Simulation summary

Crystal  Space group  System  Functional  Result
Bi2 Ga1 Sb1 Te6  Cm  -  r2SCAN+rVV10  mean electron effective mass 0.23 electron masses
Co2 Ir2 Ru3  R-3m  -  DFT-r2SCAN  density of states within about 0.2 eV of the Fermi level 1.072 states/eV per atom; spin polarisation near the Fermi level -16.79 %; largest spin moment on one atom 1.967 μB
Fe1 Pd2 Se2  Ibam  -  DFT-r2SCAN  density of states within about 0.2 eV of the Fermi level 0.541 states/eV per atom; spin polarisation near the Fermi level 5.83 %; largest spin moment on one atom 2.813 μB
Al4 As3 N1  Amm2  at p = 2 GPa  DFT-r2SCAN  longest distance from Al to its first shell of neighbours 2.342 Å; change in volume -2.175 %
Ta3Nb3W4Mo4  Amm2  Amm2 order with 33% unlike pairs  DFT-PBEsol  density of states within about 0.4 eV of the Fermi level 0.621 states/eV per atom; energy relative to the Cmmm order -0.986 meV/atom
pyrochlore Y<sub>2</sub>Mo<sub>2</sub>O<sub>7</sub>  -  (001) plane strained biaxially by +1%  DFT-PBEsol  density of states within about 0.4 eV of the Fermi level 0.308 states/eV per atom; spin polarisation near the Fermi level 82.23 %; largest spin moment on one atom 1.688 μB; energy relative to the unstrained cell 2.340 meV/atom; mean in-plane stress, positive in tension 3.347 GPa
C4 Mo1 Ti3  R-3m  -  DFT-PBEsol  volume 9.9 Å³ per atom
C12H18Cd2Cl4N6S2  P-1  -  DFT (LDA)  formation energy -0.39 eV per atom